DFT results

formula & case & theory & remark & transition-state energy relative to the separated reactants [eV] & energy barrier with respect to the adsorbed state [eV] & change in transition-state energy due to the inhibitor (inhibited − uninhibited, most favorable site on each) [eV] & reaction energy to the adsorbed products, relative to the separated reactants [eV] & ΔE$_{rxn}$ (separated reactants → separated products) [eV] \\
\hline
methylated amorphous SiO$_2$ with 2.8 Si-CH$_3$/nm² and 1.4 OH/nm² (model of SiOCH) & reaction O-H* + Ru(EtCp)2 → O-Ru(EtCp)* + EtCpH (Ru(EtCp)2 = bis(ethylcyclopentadienyl)ruthenium) at a full inhibitor layer of octylphosphonic acid (bound by OctPO3H2 + OH* → PC8H18O3* + H2O; 0.7 per nm²), A = 1.45 nm² per cell & rev-vdW-DF2//r2SCAN+rVV10 & not checked against measurements; one patch of a glass that a learned potential made; the slab may have a lower form & 1.61 & 2.43 & 0.41 & 0.90 & 2.33 \\